r2SCAN with HSE06 band edges run on ordered Rb0.5Na0.5ZnP (P-3m1), hydrogen in an interstitial position (H(i)), at the chemical potential limit most favorable to the defect (remark: further charges may be stable) finished: formation energy (EF = Eg/2) = 1.27 eV
DFT (r2SCAN) run on (100)-oriented Ti2Si surface (I4/mcm), terminated by half a plane of Si over Ti finished: surface energy γ = 2.83 J/m²
DFT (r2SCAN) run on (001)-oriented KEuPdO3 surface (C2/m), terminated by K over O finished: change in distance of the outermost K atoms from the slab midplane on relaxation = -0.20 angstrom
DFT (r2SCAN) run on (001)-oriented Zr5Mo surface (C2/m), terminated by Zr over Zr and Zr finished: electron work function = 3.30 eV
hybrid DFT (HSE06) run on anorthite (CAS2) (P-1), magnesium dopant on an aluminum site (Mg(Al)), crystallographic site 2i, (x, y, z) = (0.02, 0.78, 0.56) (remark: further charges may be stable) finished: (0/-1) defect level above the top of the valence band = 1.04 eV, (0/-1) defect level below the bottom of the conduction band = 5.69 eV
DFT (r2SCAN) run on (101)-oriented BaNb4O6 surface (P4/mmm), terminated by half a plane of NbO2 over NbO2 and BaNb finished: mean specific surface energy = 1.87 J/m², average tensile surface stress (τ11 + τ22)/2 = 1.4 N/m
DFT (r2SCAN) run on Th2O(PO4)2 (dithorium oxide phosphate) (Cmce), (201) surface plane, terminated by O (out of ThO) over half a plane of O, OP, Th (out of ThO) and O, from the bulk band edges finished: valence band maximum below the vacuum level = 7.69 eV
DFT (r2SCAN) run on Gd2CuO4 (Cmce), (311) surface, ending in half a plane of O over 2 O and Gd2O finished: change in distance of the outermost O atoms from the slab midplane on relaxation = -0.44 angstrom
hybrid DFT (HSE06) run on (11-20)-oriented CaZn7O8 surface (P3m1), terminated by CaZn3O4 over O, from the bulk band edges finished: CBM depth below vacuum = 3.09 eV
r2SCAN+rVV10 with HSE06 band edges run on NbS4 (C2/c), chlorine dopant on a sulfur site (Cl(S)), on the 8f position with (x, y, z) = (0.01, 0.15, 0.02) (remark: further charges may be stable) finished: (0/-1) defect level above the top of the valence band = 0.25 eV, (0/-1) defect level below the bottom of the conduction band = 1.35 eV
PBE0 run on h-boron nitride (P63/mmc), aluminum–vacancy complex (Al(B)–V(B)) (remark: Al_B–v_B(0) has rearranged away from the named sites) finished: (0/-1) defect level above the top of the valence band = 3.31 eV
r2SCAN+rVV10 run on CeAs2O6F2 (P-3m1) finished: V/N = 14.5 Å³/atom
DFT (r2SCAN) run on (001)-oriented Ti2CoPd surface (P4/mmm), terminated by Ti over Co finished: electron work function = 3.86 eV
hybrid DFT (HSE06) run on MgHg2Se3 (Imm2), F on Se's site, site 2b at 0 0.5 0.27 finished: (+1/0) defect level above the top of the valence band = 0.97 eV, (+1/0) defect level below the bottom of the conduction band = 0.00 eV
DFT (r2SCAN) run on (111)-oriented Bi3RhO7 surface (C2221), terminated by O over O and Rh and, on the other side, terminated by O over Bi and BiO finished: mean specific surface energy = 0.71 J/m², average tensile surface stress (τ11 + τ22)/2 = 0.3 N/m
r2SCAN+rVV10 run on C32H28MnO10 (P-1) finished: exfoliation energy = 18.7 meV/Å^2, per-atom exfoliation energy = 21 meV/atom, ionisation energy I of the free-standing layer = 4.10 eV, χ (monolayer) = 2.22 eV
DFT (r2SCAN) run on TaO2 (tantalum dioxide) (P21/c), (100) surface plane, terminated by O over Ta finished: change in distance of the outermost O atoms from the slab midplane on relaxation = -0.09 angstrom
DFT (r2SCAN) run on Ge3O4 (P42/mbc), hole trapped by its own lattice distortion finished: self-trapping energy = 0.28 eV, level energy relative to the VBM (E − E_VBM) = 1.38 eV, lattice deformation energy = 1.10 eV
DFT (r2SCAN) run on (001)-oriented β-potassium chromate surface, terminated by K over 2 O finished: mean in-plane tensile surface stress = 0.1 N/m
r2SCAN+rVV10 with HSE06 band edges run on ordered Mg0.5Cd0.5Te (P-4m2), cadmium antisite on the magnesium site (Cd(Mg)), at the chemical potential limit most favorable to the defect finished: formation energy (EF = Eg/2) = 0.01 eV
r2SCAN+rVV10 with HSE06 band edges run on SbAs3Se6 (P21/m), Ni on As's site, site 2e at 0.59 0.25 0.63 finished: (+1/0) defect level above the top of the valence band = 0.00 eV, (+1/0) defect level below the bottom of the conduction band = 0.94 eV, (0/-1) defect level above the top of the valence band = 0.17 eV, (0/-1) defect level below the bottom of the conduction band = 0.77 eV, (-1/-3) defect level above the top of the valence band = 0.93 eV, (-1/-3) defect level below the bottom of the conduction band = 0.01 eV
r2SCAN+rVV10 run on Mg2CdZnSe4 (I-42m), (110) surface, ending in CdZnSe2 over Se, from the bulk band edges finished: valence band maximum below the vacuum level = 6.50 eV
r2SCAN with HSE06 band edges run on AgAl3As2Se2 (P-4m2), silver vacancy (V(Ag)), at the chemical potential limit most favorable to the defect (remark: further charges may be stable) finished: E_f(q = -1, EF = E_VBM) = 1.06 eV
DFT (r2SCAN) run on (001)-oriented LuRu3O9 surface (P21/m), terminated by half a plane of Ru over O finished: change in distance of the outermost Ru atoms from the slab midplane on relaxation = -1.11 angstrom